{"compound": "Sb1 Ti2", "space_group": "I4/mmm", "method": "PBE", "net magnetic moment μ [Bohr magnetons per atom]": 0.00}
{"compound": "RbSb", "space_group": "P212121", "method": "r²SCAN+rVV10", "bulk modulus B0 [GPa]": 15}
{"compound": "barium thioaluminate (BaAl₂S₄)", "space_group": "Ama2", "method": "an optimally tuned hybrid (PBE-based)", "tuned short-range Hartree–Fock exchange fraction [%]": 36.8, "spread of the WF selected for tuning [Å²]": 2.16}
{"compound": "Ag15 Gd4 In5", "space_group": "P3m1", "method": "r2SCAN", "remark": "the magnetic order is undecided", "site magnetic moment (max.) [Bohr magnetons]": 7.22, "net magnetization [T]": 0.00, "abs(P(EF)) [%]": 0.0, "lowest energy among non-FM spin configurations, referenced to FM [meV per magnetic atom]": -1}
{"compound": "tin(II) bromide (SnBr₂)", "space_group": "P4₂/mnm", "method": "r²SCAN+rVV10", "Sn s character of the valence band edge [%]": 35}
{"compound": "Cu1 Hf1 Se3 Tl1", "space_group": "Cmcm", "method": "HSE06", "calculated E_gap [eV]": 1.31}
{"compound": "Co1 I12 Sc7", "space_group": "R-3", "method": "r²SCAN+U", "calculated E_gap [eV]": 0.36}
{"compound": "B2 Be2 Ti2 Zr1", "space_group": "Cmmm", "method": "r2SCAN", "bulk modulus B0 [GPa]": 154}